Simulation summary

Q: What does r2SCAN+rVV10//rev-vdW-DF2 give for SiHBr₃ adsorbed on tetragonal MoSi₂(110) with mixed Mo/Si termination (remark: the same calculation in rev-vdW-DF2 missed its lab check on binding energies)?
A: The harmonic free energy of adsorption at 10 Pa (200 °C) is -1.00 eV, the harmonic free energy of adsorption at 10 Pa (300 °C) is -0.74 eV and the harmonic free energy of adsorption at 10 Pa (400 °C) is -0.48 eV.

Task: estimate the DFT-HSE06 result for an As substitutional on Al (AsAl) in 2H-AlN (charge -1, spin 1/2, about Cs symmetry, nucleus: N with 3 Al at 1.82 to 1.83 Å, 2.49 Å from the atom with the most spin) (remark: this charge is never the stable one).
Answer: net p spin on the atom (in its PAW sphere) 0.136 electrons

Task: estimate the harmonic transition-state theory on r2SCAN+rVV10//rev-vdW-DF2 result for the reaction CH2C(CH)CH2* → CH2CCH2* + CH* on Al/Ir-terminated IrAl(110) (remark: the same calculation in rev-vdW-DF2 missed its lab check on barriers).
Answer: log10 of the forward rate constant in s⁻¹ (200 °C) 7.6, log10 of the forward rate constant in s⁻¹ (300 °C) 8.7, log10 of the forward rate constant in s⁻¹ (400 °C) 9.4 and log10 of the backward rate constant in s⁻¹ (300 °C, per site at unit coverages) 9.3

Task: estimate the ωB97X-D3(BJ) result for the gas-phase reaction RuCp2 + SiH(OSiH3)3 → RuHCp + Si(OSiH3)3(cyclo[CHCHCHCHCH]) (second reactant: a molecular model of a hydride; surface modeled: silica).
Answer: reaction entropy at 298 K and 1 bar 46.1 J/(mol K) and zero-point contribution to the reaction enthalpy -10.4 kJ/mol